Calculated properties

crystal, symmetry, method, bulk modulus B [GPa], expt.
Bi2 S4 Sn3 Te2, R3̄m, r2SCAN+rVV10, 39, -
NdMnIrSi2, I-4m2, DFT (r2SCAN), 140, -
ScPtCu2, P4/mmm, DFT (r2SCAN), 147, -
As4 Ca3 Cu2 Pb2, P3̄m1, DFT (r2SCAN), 40, -
B4 Mo2 Ta1 V1, Cm, DFT (r2SCAN), 306, -
Mg3 Pt3 Zn2, P6₃/mcm, DFT (r2SCAN), 110, -
Cs2 F5 Ho1, Pnma, r2SCAN+rVV10, 43, -
Cd1 Cu1 Ga1 S3, Cm, r2SCAN+rVV10, 78, -
Cl10 Li4 Mn3, C2/m, r2SCAN+U+rVV10, 28, -
C15 ZrMo2, Fd-3m, DFT (r2SCAN), 196, "bulk modulus 200.4 GPa (C15 Laves, polycrystal, sample with 5% Mo, corrected for porosity, ultrasonic pulse-echo)"
ZrFe4Al8, I4/mmm, DFT (r2SCAN), 129, -
In4 O12 Sn3, P1̄, r2SCAN+rVV10, 186, -
Bi4GeSe7, P-3m1, r2SCAN+rVV10, 36, -
Nb1 O28 Si8 Y7, P1, DFT (r2SCAN), 146, -
Sr6BiFe(BO3)6, R-3, DFT (r2SCAN), 83, -
Ga3 Ru4 Ta1, I4/mmm, DFT (r2SCAN), 244, -
Ir1 Ni1 O4, Cmmm, DFT (r2SCAN), 201, -
S6 Sc1 Ta2, C2/m, r2SCAN+D4, 37, -
Ca1 Hf4 Se8, R3̄m, r2SCAN+rVV10, 44, -
N4 O1 Ti8, P4̄m2, DFT (r2SCAN), 213, -
Ba2 Li3 N4 Nb1, C2/c, r2SCAN+rVV10, 65, -
O3 Pb1 Zr1, R3̄, r2SCAN+rVV10, 51, O3 Pb1 Zr1 (Pbam): bulk modulus 102 GPa
F5 K1 N1, P1̄, DFT (r2SCAN), 8, -
Ni3Se8, R-3, DFT (r2SCAN), 62, -